r²SCAN+rVV10 gives K$_{2}$Bi$_{2}$PaS$_{6}$ in C2/m, monoclinic a distance to the next valence band of its spin of 1.77 eV and a distance to the valence top of the other spin of 1.83 eV.
r²SCAN+U predicts that Ba$_{2}$SrY$_{2}$Cu$_{2}$PtO$_{10}$ in C2/m, monoclinic has an energy above hull of 0.0 meV/atom, a density of 6.73 g/cm³ and a formation energy with spin-orbit coupling of -2.513 eV/atom.
r2SCAN predicts that SrIn$_{2}$Sn$_{2}$ in I4/mmm, tetragonal has a mean Bader basin volume (Sr) of 23.6 Å³, a mean Bader basin volume (In) of 29.4 Å³ and a mean Bader basin volume (Sn) of 35.3 Å³.
r2SCAN predicts that Ge$_{3}$O$_{4}$ in Pbam, orthorhombic has an electron density of states mass of 2.0 m_e, an effective density of conduction states at 300 K of 6.9e+19 per cm³, a distance to the next conduction band of 0.00 eV, a hole mass of 1.3 m_e, a hole density of states mass of 1.9 m_e and an effective density of valence states at 300 K of 6.5e+19 per cm³.